{"formula": "FeNiP", "sg": "P-62m", "xc": "r²SCAN+rVV10", "magnetization M [μB/atom]": 0.72}
{"formula": "BeInAlSeS3", "sg": "#1", "xc": "hybrid DFT (HSE06)", "BeInAlSe4–BeInAlS4 mixing energy (I-4 endmembers as reference) [meV/atom]": 3.736}